PBE+U gives AgNiTaO4 in P4322 a maximum spin magnetic moment on a single atom of 1.800 μ_B.
DFT (r2SCAN) gives tetragonal ScTiCu$_2$ in P4/mmm, #123 (under biaxial strain of -3.6% in the (001) plane) a net magnetization of 0.20 μB per atom.
DFT (r2SCAN) predicts that ilmenite-type CoMnO$_3$ has a maximum spin magnetic moment on a single atom of 3.040 μ_B.
DFT (PBEsol) gives MgZnSi2N4 in P21 (+1.5% biaxial strain in the (001) plane) a directional harmonic mean hole mass ⟨1/m$_h$*⟩⁻¹ of 1.354 m_e, a total energy per atom referenced to zero strain of 4.993 meV per atom and a mean in-plane normal stress in the tension-positive convention of 5.209 GPa.
PET-OMAD-S (machine-learned potential) predicts that 2H-aluminum monophosphide (remark: without LO-TO splitting) has a highest Γ-point phonon frequency of 432 cm⁻¹.
DFT (r2SCAN) predicts that Pb4SeSTe2 in P4/mmm has a lattice constant a of 6.329 Å, a cell length c of 6.335 Å, a D$_{calc}$ of 7.819 g/cc, an average nearest-neighbour interatomic distance of 3.165 Å, a shortest center-to-vertex distance in the S coordination polyhedron of 3.165 Å and a maximum distance from S to its first-shell neighbors of 3.168 Å.
DFT (PBE) gives La4Pt3O10 in I4/mmm (remark: doubtful) a near-Fermi-level density of states (DOS, window half-width ≈ 0.4 eV) of 0.142 states/eV per atom.
SevenNet-0 (machine-learned potential) predicts that orthorhombic IrMoO$_5$ in Amm2, #38 (remark: without LO-TO splitting) has a highest Γ-point phonon frequency of 750 cm⁻¹.
DFT (PBEsol) gives a free-standing 2D crystal of HfZrS$_4$ (in-plane ε$_{xx}$ = ε$_{yy}$ = +1%) a calculated band gap of 1.15 eV.
DFT (PBEsol) gives SnZnTe2 in R-3m an atomic volume of 26.5 Å3/atom.
DFT (r2SCAN) gives ZrTi3V2N6 in Pmm2 (+1.6% biaxial strain in the (001) plane) a near-Fermi-level density of states (DOS, window half-width ≈ 0.4 eV) of 0.588 states/eV per atom.
DFT (PBE) predicts that rhombohedral Ti$_3$VC$_2$N$_2$ in R-3m, #166 (ε_[0001] = -0.8%, uniaxial) has a near-Fermi-level density of states (DOS, window half-width ≈ 0.2 eV) of 0.421 states/eV per atom, a total energy per atom referenced to zero strain of 0.861 meV per atom and a tension-positive uniaxial stress of -3.523 GPa.
DFT (r2SCAN) gives ZnB4Ge in Pmmm (at 6 GPa) a near-Fermi-level density of states (DOS, window half-width ≈ 0.2 eV) of 0.183 states/eV per atom.
PBE+D3 gives AlBSb2 in P3m1 an atomic volume of 23.9 Å3/atom.
DFT (PBE) predicts that orthorhombic SnGe in Pmma, #51 (remark: doubtful) has a near-Fermi-level density of states (DOS, window half-width ≈ 0.2 eV) of 0.087 states/eV per atom.
DFT (PBE) gives hexagonal SrAu$_5$ in P6/mmm, #191 (remark: doubtful: it includes the strain energy of another functional's geometry) an E$_f$ of -0.44 eV atom⁻¹.